DFT results

crystal & space group & system & method & remark & result \\
\hline
GaAlAsSb & P3m1 & - & LDA & - & volume 25 Å³/atom \\
MgScGaO4 & R3m & -1.6% biaxial strain in the (0001) plane & GGA-PBEsol & - & volume 11 Å³/atom \\
barium triselenide (BaSe₃) & P-42₁m & - & GGA-PBEsol & doubtful & static dielectric constant 17 \\
TiMo₃N₄ (titanium molybdenum nitride) & P-6m2 & -1.6% uniaxial strain along [11-20] & GGA-PBEsol & - & lattice constant c 11.27 Å; density 8.434 g/cm³; mean distance to the nearest neighbour 2.123 Å; shortest distance from Mo to its first shell of neighbours 2.110 Å; longest distance from Mo to its first shell of neighbours 2.216 Å; mean transverse strain 0.360 % \\
RbKSn₂O₃ (rubidium potassium tin oxide) & R-3m & +1% biaxial strain in the (0001) plane & SevenNet-0+D3(BJ) (machine-learned potential) & - & volume 22 Å³/atom \\
SrCaPbFeO6 & F-43m & - & MS2 & - & magnetic moment 0.3 μB/atom \\
Pb₂SbCl & P4/mmm & - & GGA-PBE & - & lattice constant a 4.559 Å; lattice constant c 6.255 Å; density 7.300 g/cm³; mean distance to the nearest neighbour 3.128 Å \\
NbPt₃S₆Se₂ & P2/m & -3% biaxial strain in the (100) plane & PBE+D3(BJ) & - & volume 18 Å³/atom \\